Simulation summary

VWTa$_{2}$S$_{8}$ (Pmm2, orthorhombic)
functional: rVV10
remark: doubtful
spin polarisation near the Fermi level: -13.08 %

Al$_{5}$Cu$_{2}$, (101)-cut slab, thickness ≈ 8 Å, Co substituted for the outermost Cu
functional: r2SCAN
spin polarisation near the Fermi level: -6.02 %

Au5Ag2Zn5 (C2/m), Co substituting for Au (next to 4 Ag, 2 Au and 6 Zn), 1 in 15
functional: r2SCAN
spin polarisation near the Fermi level: -2.62 %
total magnetization of the cell: 1.785 μB
maximum local spin moment: 1.879 μB

Heusler Co$_{2}$FeGe (Fm$\bar{3}$m, cubic), Sb$_{\mathrm{Ge}}$ defect, substituted fraction x = 1/8
functional: r2SCAN
remark: doubtful
spin polarisation near the Fermi level: -5.83 %

KLi6IrO6 (R-3m), neutral O vacancy, 28-atom cell
functional: r2SCAN
spin polarisation near the Fermi level: -93.40 %
total magnetization of the cell: 4 μB
maximum local spin moment: 1.159 μB

Ni$_{4}$Pd$_{4}$Rh (I4/mmm, tetragonal), (110)-oriented surface, slab thickness = 11.2 Å
functional: WC
remark: doubtful
spin polarisation near the Fermi level: -63.16 %

ZnAu$_{2}$Mn (Fm$\bar{3}$m, cubic), (110)-oriented surface, slab thickness = 8.9 Å
functional: r²SCAN+rVV10
remark: doubtful
spin polarisation near the Fermi level: -6.73 %

Co2FeSi (Fm-3m), Nb substituting for Fe, 1 in 8
functional: r2SCAN
remark: doubtful
spin polarisation near the Fermi level: 33.09 %

Heusler Co2MnGa (Fm-3m), As substituting for Co, 1 in 16
functional: PBEsol
spin polarisation near the Fermi level: 44.51 %
total magnetization of the cell: 34.09 μB
maximum local spin moment: 2.737 μB

CuNi (P6$_{3}$/mmc, hexagonal), neutral V$_{\mathrm{Ni}}$ defect, 36-site supercell
functional: r2SCAN
spin polarisation near the Fermi level: -46.22 %
maximum local spin moment: 0.510 μB

cubic AgCu₄Dy (No. 216), Fe incorporated on the Cu sublattice (Fe_Cu), 1 in every 16 substituted
functional: PBEsol
spin polarisation near the Fermi level: -63.35 %
maximum local spin moment: 4.753 μB

NiCo$_{5}$NbTa (P4/mmm, tetragonal), neutral V$_{\mathrm{Co}}$ defect (next to 8 Co and 4 Nb), 32-site supercell
functional: r²SCAN+rVV10
spin polarisation near the Fermi level: -59.92 %
maximum local spin moment: 0.906 μB

GaCu$_{2}$Mn (Fm$\bar{3}$m, cubic), (110)-oriented surface, slab thickness = 8.3 Å
functional: BEEF-vdW
remark: doubtful
spin polarisation near the Fermi level: -20.45 %

Co$_{2}$NbTe$_{3}$ (P2$_{1}$/m, monoclinic)
functional: r²SCAN+rVV10
remark: doubtful: differences from other cells or methods may come from unequal k-meshes, smearings or other settings
spin polarisation near the Fermi level: -43.32 %

Y2Co4Si3P (P4mm), neutral H interstitial, 40-atom cell
functional: PBEsol
remark: doubtful: the average over energy may be far from the value at the Fermi level itself, and can even change the other way
spin polarisation near the Fermi level: 7.94 %

MoSrF$_{6}$ (R$\bar{3}$, rhombohedral), In$_{\mathrm{Mo}}$ defect, substituted fraction x = 1/4
functional: r2SCAN
spin polarisation near the Fermi level: 100 %
total magnetization of the cell: 5 μB
maximum local spin moment: 1.047 μB